DFT results

| compound | system | functional | remark | result |
|---|---|---|---|---|
| a-InZnO (In:Zn = 5:1) | In atom (bonded to 5 O at 2.06 to 2.23 Å), sample 7, generated by quenching, no defect introduced | LAK on r2SCAN geometries | such values missed their lab check, which had only other elements; a learned potential made the glass | ¹¹⁵In quadrupole coupling C_Q (eQV_zz/h) 179 MHz |
| glassy In2O3 | In atom (bonded to 7 O; to 6 O without the defect; 3.93 Å from the defect) at an O vacancy (charge +2; the missing O was bonded to 3 In; nearest metals In at 2.3 Å, In at 2.3 Å, In at 2.6 Å, In at 3.0 Å and In at 3.5 Å) | r2SCAN meta-GGA | such values missed their lab check, which had only other elements; a learned potential made the glass; includes a lasting rearrangement of the glass | ¹¹⁵In quadrupole coupling C_Q (eQV_zz/h) 162 MHz; quadrupolar asymmetry parameter ηQ 0.14 |
| amorphous indium gallium zinc oxide with an atomic ratio of In:Ga:Zn = 3:2:1 | In atom (bonded to 5 O; to 6 O without the defect; 2.53 Å from the defect) at an O vacancy with two H 2.1 and 4.1 Å away (charge +2; as one H on metal and a hydroxyl; the missing O was bonded to 1 In and 2 Ga; the metals nearest to the vacant site are Ga at 2.4 Å, In at 2.5 Å, Ga at 2.6 Å, In at 3.2 Å and In at 3.3 Å) | r2SCAN meta-GGA | such values missed their lab check, which had only other elements; a learned potential made the glass; the sign means little, as η is near 1 | ¹¹⁵In quadrupole coupling C_Q (eQV_zz/h) 153 MHz; quadrupolar asymmetry parameter ηQ 0.98 |
| amorphous In-Ga oxide (In:Ga = 2:1) | In atom (bonded to 5 O; 3.00 Å from the defect) at interstitial H (charge -1; as a hydroxyl; nearest metals Ga at 2.4 Å, In at 2.5 Å, In at 2.7 Å, In at 2.9 Å and In at 3.0 Å) | LAK on r2SCAN geometries | such values missed their lab check, which had only other elements; a learned potential made the glass; the structure isn't a minimum in HSE06; it may ionize in a larger cell; metals trap two of the electrons, and in HSE06 such forms are almost never as stable as charge +1 | ¹¹⁵In quadrupole coupling C_Q (eQV_zz/h) 327 MHz |